Calculated properties

crystal  case  functional  remark  result
trimethylsiloxy-functionalized α-cristobalite SiO2(101) (2.4 OSiMe3 and 2.4 OH per nm²) with adsorbed O3  not dissociated, surface concentration 0.61E14 cm-2  ωB97M-V//r2SCAN+rVV10  not checked against measurements; one of several forms of this termination; at best metastable, as a reacted form is lower in r2SCAN+rVV10  adsorption energy (negative if bound) -0.36 eV
Si(NMe2)4 adsorbed on hydroxylated α-Al2O3(0001), with 15.3 bridging OH per nm²  not dissociated, surface concentration 0.73E14 cm-2  ωB97M-V//r2SCAN+rVV10  not checked against measurements  adsorption energy (negative if bound) -0.95 eV
IrH(PF3)4 adsorbed on O-precovered Ir(111) with 5.0 O atoms per nm²  1.61 nm² surface supercell  rev-vdW-DF2  this method missed its lab check on clean surfaces  adsorption energy (negative if bound) -0.68 eV
CO2 adsorbed on Ru(10-15)  -  optB88-vdW//rev-vdW-DF2  the same calculation in rev-vdW-DF2 missed its lab check  adsorption energy (negative if bound) -1.13 eV; formation energy (against H2O(g), CH4(g) and H2(g)) 0.74 eV
HNEtMe adsorbed on bare Si(100), with buckled dimers (p(2×2))  not dissociated, surface concentration 0.85E14 cm-2  HSE06-D3//r2SCAN+rVV10  the same calculation in r2SCAN+rVV10 missed its lab check  adsorption energy (negative if bound) -2.13 eV
MoOCl4 adsorbate on a clean TiO2(101) substrate (anatase phase)  not dissociated, surface concentration 0.86E14 cm-2  RPA@PBEsol//r2SCAN+rVV10  not checked against measurements; partly dissociated, with a bond stretched by over 18%; at best metastable, as a reacted form is lower in r2SCAN+rVV10  adsorption energy (negative if bound) -1.41 eV
MoCl5 adsorbed on OH-terminated amorphous HfO2 (6.7 OH nm⁻²)  not dissociated, surface concentration 0.84E14 cm-2  rev-vdW-DF2//r2SCAN+rVV10  not checked against measurements; one small patch, and a learned potential made the glass; a bond of the surface opens  adsorption energy (negative if bound) -2.41 eV
CO2/δ-Ni2Si(100) (Ni-terminated, axes b < a < c)  -  RPBE//rev-vdW-DF2  the same calculation in rev-vdW-DF2 missed its lab check  adsorption energy (negative if bound) 0.21 eV; formation energy (against H2O(g), CH4(g) and H2(g)) 2.23 eV
SiMe3(NHSiMe3) adsorbed on bare Ge(100), with buckled dimers (p(2×2))  not dissociated, surface concentration 0.78E14 cm-2  r2SCAN+rVV10  this method missed its lab check  adsorption energy (negative if bound) -0.84 eV
Hf(MeCp)2Me(OMe) adsorbed on β-Si3N4(0001) with 6.0 F and 6.0 NH per nm²  not dissociated, surface concentration 0.67E14 cm-2  HSE06-D3//r2SCAN+rVV10  not checked against measurements  adsorption energy (negative if bound) -0.82 eV
MoCl5 adsorbed on B-precovered Mo(110) with 23.2 B atoms per nm²  1.12 nm² surface supercell  rev-vdW-DF2  this method missed its lab check on clean surfaces  adsorption energy (negative if bound) -1.31 eV
H2O on rutile GeO2(110) with a fluorinated surface of 5.6 terminal and 5.6 bridging F per nm²  not dissociated, surface concentration 0.93E14 cm-2  HSE06-D3//r2SCAN+rVV10  not checked against measurements; depends on the slab's thickness  adsorption energy (negative if bound) -0.29 eV
Al(Me-amd)(CH3)2 adsorbed on Cu(111)  Me-amd: N,N'-dimethylacetamidinate  optB88-vdW//rev-vdW-DF2  the same calculation in rev-vdW-DF2 missed its lab check  adsorption energy (negative if bound) -1.07 eV; formation energy (against Al(s), CH4(g), NH3(g) and H2(g)) 3.23 eV
Rh(CH2CHCH2)3 adsorbate on the Al/Rh-terminated RhAl(110) facet  -  RPBE//rev-vdW-DF2  the same calculation in rev-vdW-DF2 missed its lab check  adsorption energy (negative if bound) 0.41 eV; formation energy (against Rh(s), CH4(g) and H2(g)) 11.90 eV
CH2CHCCH on Rh(211)  -  r2SCAN+rVV10//rev-vdW-DF2  the same calculation in rev-vdW-DF2 missed its lab check; the slab's lower magnetic state isn't used  adsorption energy (negative if bound) -4.40 eV; formation energy (against CH4(g) and H2(g)) 3.23 eV
HfCp2Cl2 adsorbed on TiN(111), with a full layer of O in the places of the next N, and H on one O in three  not dissociated, surface concentration 1.08E14 cm-2  vdW-DF2  not checked against measurements; an idealized termination  adsorption energy (negative if bound) -0.92 eV